Computed values

## KCd2RhF8 in P2/m
r²SCAN results
electron effective mass: 1.70 m_e

## CdAg4Si2S7 in Cc
r²SCAN results
electron effective mass: 0.25 m_e

## Na4CaSi2Te6 in C2
r2SCAN+rVV10 results
electron effective mass: 0.52 m_e

## ZrInSr2S5 in Cmc21
r²SCAN results
electron effective mass: 0.58 m_e